Within r2SCAN meta-GGA, Rh2YLa (Amm2, no. 38) is found to have a cell volume per atom of 22 Å3/atom.

a TaHf3Mg5La7O24(10-1) slab (P1, no. 1) was studied in r2SCAN meta-GGA, where its surface energy γ equals 1.3 J m⁻².

Experiment gives AlP (F-43m) a smallest direct gap of 3.62 eV (zincblende, 300 K, excitonic gap, photoluminescence). Within HSE06 hybrid DFT, B3 aluminum phosphide is found to have a theoretical minimum vertical gap between the valence and conduction bands of 4.17 eV.

NiCu16Ca7O32 (P2, no. 3) was studied in HSEsol, where its density equals 5.31 g cm⁻³ and its energy relative to competing phases equals 33 meV/atom.

Within DD-RSH-CAM with spin-orbit coupling, bismuth arsenate (C2/c, no. 15) is found to have a theoretical bandgap difference (lowest direct − fundamental, DD-RSH-CAM) of 0.08 eV.

Within a fit to the RPA's screening (on r²SCAN's bands), CuCd2AlTe4 (I-42m) is found to have an inverse range of the dielectric screening of 1.15 Å⁻¹.

Hf7Se12S2 (P-3) was studied in r²SCAN+rVV10, with faces that a learned potential relaxed and DFT didn't, where its E_form of a 5 nm particle from MLFF-relaxed slabs not re-relaxed in DFT equals -1.440 eV/atom.

Within HSE06 hybrid DFT, Ti3AlZn3YO12 (R-3, no. 148) is found to have a theoretical band-gap energy of 3.9 eV.

lithium antimonate (R-3, no. 148) was studied in r2SCAN meta-GGA, where its density equals 5.18 g cm⁻³ and its E_coh per atom equals 4.35 eV/atom.

a NiPrGe2(131) slab (Cmcm, no. 63) was studied in r2SCAN meta-GGA, where its E_ad (intact CH4, r2SCAN) equals -0.23 eV.

Within HSE06 hybrid DFT, Sr7BeMn16F48 (Cm) (remark: the magnetic order is undecided) is found to have a largest site-resolved magnetic moment of 4.25 Bohr magnetons, a μ_0M_s of 0.00 T and an energy gain of the FM state over the most stable alternative spin configuration of -2 meV per magnetic atom.

CuAl3 (P4/mmm) was studied in r2SCAN meta-GGA, where its magnetic moment per atom equals 0.0 μB per atom.

Within a search for surface states (r²SCAN), ordered Mg0.7Zn0.3O (Pmmn, no. 59) (remark: may differ on a face or cut of like energy) is found to have a theoretical energy range of the band gap covered by surface states of 0.32 eV, a theoretical in-gap extent of occupied surface states above the bulk VBM of 0.00 eV and a theoretical extension of empty surface states into the gap from the conduction band edge of 0.32 eV.

HfAgTe (P4/nmm, no. 129) was studied in r2SCAN meta-GGA (remark: the magnetic order is undecided), where its magnetic moment per atom equals 0.1 μB per atom.

Experimentally, FeMoO4 (β (MnMoO4 type, monoclinic), C2/m) has a density of 4.368 g/cm³ (X-ray density). iron(II) molybdate (P2/c, no. 13) was studied in r²SCAN+U, where its density equals 5.37 g cm⁻³.

Within r2SCAN meta-GGA, GaCoPt2 (P2/m, no. 10) (remark: the magnetic order is undecided) is found to have a largest site-resolved magnetic moment of 2.13 Bohr magnetons, a μ_0M_s of 0.47 T, an absolute DOS spin polarization at E_F of 48 % and an energy gain of the FM state over the most stable alternative spin configuration of 1.9 meV per magnetic atom.

Within r2SCAN meta-GGA, AgTa5 (C2/m, no. 12) is found to have a formation energy from the elements of 0.0 eV/atom.

AlKSb4 (Pnma, no. 62) was studied in HSE06 hybrid DFT, where its magnetic moment per atom equals 0.0 μB per atom.

a SnIr2TaZrSb(113) slab (P-4m2, no. 115) was studied in r2SCAN meta-GGA, where its surface energy γ equals 2.1 J m⁻².

Within r2SCAN meta-GGA, ruthenium monoboride (P63/mmc, no. 194) is found to have a magnetic moment per atom of 0.0 μB per atom.

The (301) surface of Tl2ZnSiS4 (I-4) was studied in r²SCAN+rVV10, where its surface energy γ equals 0.4 J m⁻².

SnGeSe2 (Pm) was studied in vdW-DF3-opt2, where its theoretical band-gap energy equals 0.2 eV.

Within r²SCAN+rVV10, interstitial hydrogen in Al2MgGeAs4 (I-4, no. 82) is found to have an E_bind (single H interstitial) of -1.37 eV, a partial atomic volume of a single added H atom of 12.9 Å^3 and a change in total cell magnetisation on addition of one hydrogen atom of 0.00 Bohr magnetons.

Interstitial hydrogen in Al8Cu3Ni (Pm-3m, no. 221) was studied in r2SCAN meta-GGA, where its E_bind (single H interstitial) equals -0.28 eV, its partial atomic volume of a single added H atom equals 1.8 Å^3 and its change in total cell magnetisation on addition of one hydrogen atom equals 0.00 Bohr magnetons.

KScS2 (R-3m) was studied in r2SCAN meta-GGA, where its modulus of rigidity (G) equals 35 GPa and its elastic modulus equals 86 GPa.

Measurements on Ti3SiC2 (P63/mmc) find a work function of 5.07 eV. The (10-12) surface of Ti3SiC2 (P63/mmc) was studied in r2SCAN meta-GGA, where its work function Φ equals 3.5 eV.

Within r2SCAN meta-GGA, antifluorite beryllium carbide is found to have a magnetic moment per atom of 0.0 μB per atom.

Within r2SCAN meta-GGA, an IrTbP(112) slab (I41md, no. 109) is found to have a surface energy γ of 1.3 J m⁻².

Zr35N36 (P-6m2, no. 187) was studied in r2SCAN meta-GGA, where its density equals 7.08 g cm⁻³, its energy relative to competing phases equals 14 meV/atom, its E_coh per atom equals 7.16 eV/atom and its electronic DOS g(E_F) equals 0.23 per eV per atom.

Bi2NiSc2 (R3m, no. 160) was studied in HSE06+D3, where its formation energy from the elements equals -0.9 eV/atom.

Within r2SCAN meta-GGA, Sn4Cu3Pd12 (I-43d, no. 220) is found to have a density of 10.82 g cm⁻³, an E_coh per atom of 4.22 eV/atom and an electronic DOS g(E_F) of 0.517 per eV per atom.

VMn7Si16O40 (P1, no. 1) was studied in r²SCAN+U, where its cell volume per atom equals 10 Å3/atom.